r2SCAN predicts that YMgFeCo<sub>3</sub> in R3m has a formation energy of -0.1 eV per atom.